Calculated properties

At the ωB97X-D3(BJ) level, gaseous AlH2(NHMe) (name: dihydrido(methylamido)aluminium) shows an energy of zero-point vibrations of 1.857 eV.
According to PBEsol + non-self-consistent spin-orbit coupling on rescaled r2SCAN geometries, a freestanding 1.19-nm-thick (111)-oriented thin film of silver in Fm-3m (5 atomic layers, 300 K, current along [1-21]) (remark: not checked against measurements) has a ballistic Landauer conductance per unit width at μ − EF = -0.2 eV of 13.0 G₀/nm, a ballistic Landauer conductance per unit width at μ − EF = -0.1 eV of 13.0 G₀/nm, a ballistic Landauer conductance per unit width at μ − EF = +0.1 eV of 13.3 G₀/nm and a ballistic Landauer conductance per unit width at μ − EF = +0.2 eV of 13.5 G₀/nm.
At the PBEsol ΔSCF on r2SCAN+rVV10 geometries level, a C atom (bonded to H, C and N; one of 2 alike) of intact adsorbed 1,3-dimethylimidazol-2-ylidene on bare TiN(100) (coverage 0.86 per nm²) (remark: not checked against measurements; the hole is probably overscreened in this small cell; a charge-transfer final state, so the main line may lie higher) shows a core-level C 1s binding-energy shift (relative to C bonded to H, C and N in gaseous IMe, after adding the adsorbate-free surface's work function) of -1.46 eV.
According to RPBE, a 6-atom In cluster on Ta(110) (lowest form found, unreacted with the surface) (remark: the same calculation in r2SCAN+rVV10 missed its lab check; a larger cell may hold a lower, longer shape) has an island binding energy per atom with respect to well-separated adatoms (> 0 if bound) of 0.18 eV, a dissociation energy for loss of one atom as an isolated adatom of 0.24 eV, an Eb = (E_slab + n E_atom − E_cluster/slab)/n of 2.59 eV, an E_4 + E_2 − EN (adsorbed clusters, N the total number of atoms) of 0.40 eV and an E_3 + E_3 − EN (adsorbed clusters, N the total number of atoms) of 0.33 eV.
At the r2SCAN+rVV10 level, Sn(OMe)4 adsorbed on α-cristobalite SiO2(101) with 4.9 single silanols per nm² (coverage 0.61 per nm², intact) shows a deformation energy of the surface of 0.41 eV, an energy cost of distorting the adsorbate from its free geometry to its adsorbed geometry of 0.64 eV, an interaction energy between the distorted adsorbate and distorted surface of -2.80 eV and a nonlocal dispersion contribution to the adsorption energy of -0.49 eV.
At the scalar-relativistic r2SCAN level, the F–Cd pair (neutral atoms, isolated) (lowest electronic state found) shows a highest occupied one-electron energy level at an internuclear separation of 1.1 Å of -2.42 eV, a highest occupied one-electron energy level at an internuclear separation of 1.2 Å of -3.36 eV, a highest occupied one-electron energy level at an internuclear separation of 1.3 Å of -4.10 eV, a highest occupied one-electron energy level at an internuclear separation of 1.4 Å of -4.61 eV, a highest occupied one-electron energy level at an internuclear separation of 1.5 Å of -4.99 eV and a highest occupied one-electron energy level at an internuclear separation of 1.6 Å of -5.28 eV.
According to r2SCAN+rVV10, W/1H-WSe2 free-standing monolayer with a four-Se vacancy cluster made of two adjacent empty columns (one W atom) (remark: not checked against measurements; leaving the opening costs more) has a cross-layer diffusion barrier starting at the landing site of 1.13 eV.
At the CCSD(T)//ωB97X-D3(BJ) level, the gas-phase dissociative ionization e⁻ + InH3(PMe3) → InH3⁺ (as loosely held pieces) + PMe3 + 2 e⁻ (remark: not checked against measurements) shows a thermochemical onset at 0 K of 10.48 eV.